DFT results

## lead hafnium sulfide PbHfS3 (Pnma), (010) surface, 7.6 Å slab
PBEsol results
computed VBM–CBM gap: 1.9 eV